Task: estimate the r2SCAN+rVV10 result for a gain peak (mostly the Si-H stretch of SiH3 bonded to Si; the higher in wavenumber of 2 such) in the infrared difference spectrum (after less before, reacting groups only, field normal to the surface, 20 cm-1 line width) of the step Si2H6(g) → Si2H5* + H* (at the two atoms of one dimer (bare Si and bare Si)) on clean Si0.5Ge0.5(001)-2×1 (2.5 nm² cell) (remark: the product may have lower forms).
Answer: band position (harmonic approximation) 2221 1/cm

Task: estimate the r2SCAN+rVV10 result for the band of the Al-O stretch of O bonded to Al, Ga and In (mixed with the Ga-O stretch of O bonded to Al, Ga and In; the higher in wavenumber of 2 such; one mode per cell) at the reacting site after the step O-H* + O-AlMe2* → (O)2AlMe* + CH4 (earlier: AlMe3 monomer binds at O-H and loses Me as CH4) on amorphous InGaZnO4 with 6.9 OH per nm² (1.2 nm² cell) (remark: such values missed their lab check in r2SCAN+rVV10; one small patch, and a learned potential made the glass; noisy force constants; the product may have lower forms).
Answer: band position (harmonic approximation) 777 1/cm and harmonic wavenumber with deuterium substituted for hydrogen 770 1/cm

Q: What does DFT-PBEsol give for the band of the bend of OH bonded to Si (mixed with the Si-O stretch of OH bonded to Si; motion of the slab's own bonds; one mode per cell) at the reacting site before the step O-H* + Si(nPr)Cl3 → O-SiCl3* + C3H8 on α-cristobalite SiO2(101) surface with 4.9 single silanol groups per nm² (1.6 nm² supercell) (remark: such values missed their lab check in r2SCAN+rVV10)?
A: The band position (harmonic approximation) is 991 1/cm.

Task: estimate the DFT-PBEsol result for the band of the symmetric Ru-C stretch of CH3 bonded to three Ru (one mode per cell) at the reacting site after the step OMe* → O* + CH3* (earlier: OMe is adsorbed alone) on bare Ru(0001) (1.0 nm² cell) (remark: such values missed their lab check in r2SCAN+rVV10; the product may have lower forms).
Answer: band position (harmonic approximation) 419 1/cm

Task: estimate the rev-vdW-DF2 result for the band of the rock of CH2 bonded to C and Ru (mixed with the rock of CH3 bonded to C; twist of CH2 bonded to C and Ru; one mode per cell) at the reacting site after the step Ru(dmbd)(CO)3 → Ru(dmbd)(CO)2* + CO (dmbd = 2,3-dimethylbutadiene) on β-Si3N4(0001) with 6.0 NH2 and 6.0 NH per nm² (1.5 nm² cell) (remark: such values missed their lab check in r2SCAN+rVV10; the product may have lower forms).
Answer: band position (harmonic approximation) 1167 1/cm

Task: estimate the DFT (r2SCAN) result for a nearest-neighbor Mg_Si–B_Si pair in 4H-SiC (4H polytype, charge -1, C1 symmetry, local vibrational mode: the 2nd highest of 3, in a phonon gap) (remark: its lab check passed, but had no case like this; the ground state's spin is unsure).
Answer: harmonic wavenumber ν̃ 672 1/cm and ω_harm (defect B: ¹¹B → ¹⁰B) 677 1/cm

Q: What does DFT-PBEsol give for the band of the bend of NH bonded to three Hf (the higher in wavenumber of 2 such; one mode per cell) at the reacting site after the step N-H* + HfCl4 → N-HfCl3* + HCl on monoclinic HfO2(001) surface after amination, with 3.8 bridging NH2 per nm² and 3.8 bridging OH per nm² (1.1 nm² supercell) (remark: such values missed their lab check in r2SCAN+rVV10; the product may have lower forms)?
A: The band position (harmonic approximation) is 728 1/cm.

Q: What does r2SCAN+rVV10 give for the band of the wag of SiH2 bonded to Cl and Si (one mode per cell) at the reacting site after the step SiH2Cl2(g) → SiH2Cl* + Cl* (at two neighbouring top atoms (bare Si and bare Si)) on H-terminated Si(111) (apart from the reaction site) (1.2 nm² supercell) (remark: the product may have lower forms)?
A: The band position (harmonic approximation) is 809 1/cm and the harmonic wavenumber with deuterium substituted for hydrogen is 610 1/cm.

Task: estimate the rev-vdW-DF2 result for the band of the skeletal bend at C bonded to O and Ru (mixed with the skeletal bend at Ru bonded to three Al and six C; symmetric Ru-C stretch of C bonded to O and Ru; the 2nd highest in wavenumber of 3 such; 2 modes per cell) at the reacting site after the step Ru(dmbd)(CO)3 → Ru(dmbd)(CO)2* + CO* (dmbd = 2,3-dimethylbutadiene) on clean Al(111) surface (1.1 nm² supercell) (remark: such values missed their lab check in r2SCAN+rVV10; the product may have lower forms).
Answer: mean harmonic wavenumber weighted by IR intensity 440 1/cm

Q: What does DFT-PBEsol give for the band of the rock of CH3 bonded to N (the 2nd highest in wavenumber of 3 such; 3 modes per cell) at the reacting site after the step O-H* + Hf(NMe2)4 → O-Hf(NMe2)3* + HNMe2 on MgO(111) bearing 13.1 bridging OH per nm² (0.9 nm² supercell) (remark: such values missed their lab check in r2SCAN+rVV10; the product may have lower forms)?
A: The mean harmonic wavenumber weighted by IR intensity is 1101 1/cm.

Q: What does PBEsol at r2SCAN's lattice give for a nearest-neighbor F_i–F_i pair in GaN (charge -2, Cs symmetry, local vibrational mode: the 3rd highest of 3 found about its light atoms, shared by the defect's F and F, in a phonon gap) (remark: its lab check passed, but had no case like this)?
A: The ω_harm (72-site cell, 1 k-point) is 347 1/cm.